triclinic Ni$_{3}$Fe$_{4}$(PO$_{4}$)$_{6}$ (space group P$\bar{1}$) by HSE06 => calculated band gap 3.51 eV
Ba2Ag2ZnO2Se2 (space group Cmce) by HSE06 => calculated band gap 2.02 eV
monoclinic CsAuTl (space group P2$_{1}$/c) by HSE06 => calculated band gap 0.00 eV
cubic magnesium dodecaboride (space group Fm$\bar{3}$m) by HSE06 => calculated band gap 1.05 eV